DFT results

r2SCAN with HSE06 band edges predicts that cadmium-site lithium in Mg2HgCdS4 in I-42m has a transition level above valence band (+1/-1) of 0.69 eV and a transition level below conduction band (+1/-1) of 1.89 eV.

r2SCAN meta-GGA predicts that the (111) surface of Mn4Al13Si4 in F-43m (ending in Mn over 3 Al) has a work function of 4.4 eV.